Calculated properties

## reduced-density amorphous InGaZnO4 (ρ = 4.75 g cm⁻³), O atom (bonded to 4 Zn; 2.58 Å from the defect) at an O vacancy holding two H (charge 0; as two H on metals; the missing O was bonded to 2 In and 1 Zn; nearest metals In at 2.1 Å, In at 2.5 Å, Zn at 2.5 Å, Zn at 2.6 Å and Zn at 3.7 Å)
r2SCAN results
remark: not checked against measurements; a learned potential made the glass; with the core hole its sign may differ
initial-state chemical shift of the O 1s binding energy from its mean in the defect-free film: 0.26 eV
initial-state O 1s core-level shift (CLS) from the same atom's binding energy in the pristine structure: 0.36 eV